{"compound": "vacancy-ordered double perovskite Rb2SnBr6", "space_group": "Fm-3m", "method": "GGA-PBE", "volume per atom [Å³/atom]": 37}